First-principles data

Formula & Case & Method & O-C distance in the transition state (breaking bond) [Å] & Magnitude of the transition state's imaginary frequency (rigid slab) [cm-1] & Net Bader charge on the adsorbate in the transition state [e] & Zero-point correction to the forward barrier [eV] \\
\hline
HCOOH(ads) → CHOH(ads) + O(ads) on Ir(111) at a CH₂CHCH₂ precoverage of 2.9 nm⁻² & in-plane cell area 1.03 nm² & rev-vdW-DF2 & 2.09 & 297 & -0.66 & -0.02 \\